Calculated properties

r²SCAN + spin-orbit coupling run on C15H18N4O3 (space group #4) finished: r2SCAN gap with the coupling = 3.40 eV
r²SCAN+rVV10 run on C20H12N2O8 (space group #2) finished: hole mass (at 13° from the normal to the ab plane) = 7.3 m_e, hole mass (at 11° from [1−10]) = 21 m_e
r2SCAN run on Eu2BiInO7 (space group #74) finished: electron density of states mass = 4.6 m_e, effective density of conduction states at 300 K = 2.5e+20 per cm³, distance to the next conduction band of its spin = 0.07 eV, distance to the conduction bottom of the other spin = 1.16 eV, hole mass = 3.2 m_e, hole density of states mass = 3.5 m_e
r²SCAN+U run on Co6OF11 (space group #38) finished: hole mass (along c) = 17 m_e, hole mass (along b) = 20 m_e, hole mass (along a) = 25 m_e
r2SCAN run on Sr3In2Ga9 (space group #71) finished: field gradient Vzz (In) = -7.93 ×10²¹ V/m², field gradient's asymmetry (In) = 0.70, quadrupole coupling size (In) = 148 MHz, highest NQR line (In) = 23.7 MHz
r²SCAN+rVV10 run on HgBiAs (space group P3m1) finished: states at Fermi level with spin-orbit coupling = 0.30 per eV per atom
r2SCAN run on La3Al2Sn2 (space group #71) finished: mean Bader charge (La) = 1.29 e, mean Bader charge (Al) = 0.03 e, mean Bader charge (Sn) = -1.96 e
r²SCAN+U run on Mn12O7F17 (space group #1) finished: magnetic moment = 1.47 μB/atom
r2SCAN run on Zr5Fe4Pd (space group P4/mmm) finished: largest spin moment within a sphere = 2.05 μB
r2SCAN run on Pd2Cu5Zn (space group #55) finished: formation energy = -0.19 eV/atom
r2SCAN run on TbPS (space group Pnma) finished: field gradient Vzz (P) = -11.3 ×10²¹ V/m², field gradient's asymmetry (P) = 0.60
r2SCAN run on SrMg3Au (space group P21/m) finished: width of hyperbolic range = 0.00 eV, mean interband ε2 from 800 to 2500 nm = 43
r2SCAN run on TiMnCo (space group Imma) finished: colour CIELAB (L*) = 81, colour CIELAB (a*) = 0.00, colour CIELAB (b*) = 4, colour CIELAB (C*) = 4
r2SCAN run on Nb2RhPt (space group P4/mmm) finished: volume = 15.9 Å³/atom
r²SCAN+rVV10 run on C12H8Cl2O9Pb2S2 (space group #2) finished: electrons per atom (filled shells, Pb 6s) = 1.9, band centre from the valence band top (filled shells, Pb 6s) = -6.02 eV, electrons per atom (filled shells, Pb 6p) = 0.9, band centre from the valence band top (filled shells, Pb 6p) = -4.80 eV, electrons per atom (filled shells, H 1s) = 0.6, band centre from the valence band top (filled shells, H 1s) = -6.45 eV
r²SCAN + spin-orbit coupling run on PaCu4Ag (space group #216) finished: valence spin splitting = 150 meV, conduction spin splitting = 20 meV
r2SCAN run on Y8MgNi2Al (space group Imm2) finished: plasma frequency = 1.32 eV, rms Fermi velocity = 1.42 ×10⁵ m/s, resistivity times mean free path = 45.2 ×10⁻¹⁶ Ω m², lowest plasma frequency = 1.20 eV, highest plasma frequency = 1.38 eV, resistivity times mean free path along best axis = 42.0 ×10⁻¹⁶ Ω m²
r2SCAN run on Ba2Pd(PO4)2 (space group #12) finished: bulk over shear modulus = 2.64, longitudinal sound speed = 4.74 km/s, transverse sound speed = 2.38 km/s, mean sound speed = 2.67 km/s, Debye temperature = 313 K, minimum lattice thermal conductivity = 0.82 W/(m K)
r²SCAN+rVV10 run on Cs4Th2(P2S6)3 (space group #2) finished: electron mass (at 9° from c) = 3.1 m_e, electron mass (at 22° from the normal to the ac plane) = 6.8 m_e, electron mass (at 3° from the normal to the bc plane) = 40 m_e
r2SCAN run on LaMg3Ru (space group #11) finished: colour CIELAB (L*) = 80, colour CIELAB (a*) = 2, colour CIELAB (b*) = 0.00, colour CIELAB (C*) = 2
r2SCAN run on ordered IrSn0.25Si0.75 (space group #6) finished: wavelength (dip in reflectance) = 720 nm, reflectance (dip in reflectance) = 37 %
r2SCAN run on Cu7Zn2Al2 (space group #44) finished: colour CIELAB (L*) = 83, colour CIELAB (a*) = 3, colour CIELAB (b*) = 8, colour CIELAB (C*) = 8
r²SCAN+rVV10 run on CuSbTe (space group #62) finished: nearest neighbours (Cu–Sb) = 2.54 Å, nearest neighbours (Cu–Te) = 2.55 Å
r²SCAN+rVV10 run on Na6TlBr8 (space group #225) finished: sizes of spin moments (with spin-orbit coupling, Tl) = 0.22 μB
r2SCAN run on RhPt2Ge4 (space group C2/m) finished: absorption of a small sphere in water (400 to 700 nm) = 13 μm²/μm³, absorption of a small sphere in water (700 to 1350 nm) = 3.9 μm²/μm³
r²SCAN+rVV10 run on La2Te5 (space group #63) finished: wavelength (dip in reflectance) = 540 nm, reflectance (dip in reflectance) = 24 %
r2SCAN run on CaLa3S4 (space group Cmmm) finished: unscreened plasma energy of free electrons = 4.06 eV, least unscreened plasma energy over polarisations = 3.84 eV, lowest plasmon = 11.63 eV, plasmonic quality −ε1/ε2 at 633 nm = 0.33, sunlight absorbed by an opaque piece = 46 %, daylight through a 10 nm film = 76 %
HSE06 run on RbEuBeF6 (space group #11) finished: calculated band gap = 5.40 eV
r²SCAN+rVV10 run on ordered NbTe1.5Se0.5 (space group #187) finished: field gradient Vzz (Se) = -8.00 ×10²¹ V/m², field gradient's asymmetry (Se) = 0.00
r²SCAN+rVV10 shifted to the HSE06 gap run on Rb3GdBr6 (space group #5) finished: onset of direct absorption at 1 per μm = 5.68 eV, calculated onset above band gap = 0.08 eV, onset of direct absorption at 10 per μm = 6.93 eV, direct absorption at 589 nm = 0.00 per μm, efficiency of an ideal solar cell 0.5 μm thick by direct absorption = 0.0 %
r2SCAN run on Cd4SeF6 (space group #166) finished: hole mass (in the ab plane) = 0.85 m_e
r2SCAN run on CuBeGaSe3 (space group Cm) finished: hole mass (along b) = 0.30 m_e, hole mass (along c) = 1.5 m_e, hole mass (normal to the bc plane) = 32 m_e